Calculated properties

Formula; Space group; Case; Method; Remark; Result
Zr2TaFe; P4mm; -; PBEsol; -; net magnetization 0.2 μ_B/atom
Al4As3P; No. 115; Ge(P), site fraction 1/4; LDA; doubtful; "total magnetization of the cell 0.224 Bohr magnetons; maximum site-projected spin moment 0.092 Bohr magnetons"
Cu2In2PdPtZr2; No. 115; neutral Zr(Pd), supercell size: 32 atoms; r²SCAN; -; density of states N(E) averaged over approximately E_F ± 0.4 eV 0.517 states/eV per atom
Sn2SrTe3; No. 71; (010) slab, thickness t = 9.6 Å; PBEsol; -; electron affinity 3.5 eV
Y3NiAl3Ge2; P-62m; (10-10) surface, 6.0 Å film; GAM; -; surface energy σ 1.4 J/m²
B2Ba2MnO6; No. 12; (100) slab, thickness t = 12.5 Å; r²SCAN+rVV10; not the ground state; net magnetization 0.5 μ_B/atom
Br2HSr; No. 6; -; LDA; doubtful: it includes the strain energy of another functional's geometry; formation enthalpy -1.8 eV/atom
IrO6Sr4; No. 167; -; r²SCAN+D3(BJ); -; "computed width of the largest electronic gap close to E_F 2.516 eV; computed gap between the highest occupied and lowest unoccupied levels 0.000 eV"
Te6Zr5; No. 164; -; SG4; doubtful: it includes the strain energy of another functional's geometry; formation enthalpy -1.0 eV/atom
ClH2LuO2; No. 11; neutral v(Cl), 24-atom simulation cell, with respect to the elemental phases; WC; doubtful: it includes the strain energy of another functional's geometry; formation energy E_f 4.9 eV
Ca5LaN4; No. 12; (010) slab, thickness t = 3.6 Å; r²SCAN; -; "average nearest-neighbour interatomic distance 2.238 Å; slab thickness d between the centres of the outermost atoms 2.931 Å; minimum interatomic distance 2.202 Å"
AuCu2Y4Zn; No. 166; (10-10) slab, thickness t = 7.1 Å; r²SCAN; -; work function 3.1 eV
Hf5Te4; I4/m; Re substituting for Hf (12-fold site), 1 in 15; r²SCAN; -; density of states N(E) averaged over approximately E_F ± 0.4 eV 0.542 states/eV per atom
Co2Si2Sm; No. 139; -; PBEsol; -; mean atomic volume 15 Å³/atom
NbVO5; P21/m; (010) surface, 9.2 Å film; N12; doubtful: it includes the strain energy of another functional's geometry; surface energy σ 0.6 J/m²
ZrRhCuIn; F-43m; (110) surface, 11.3 Å film; PBEsol; -; surface energy σ 1.6 J/m²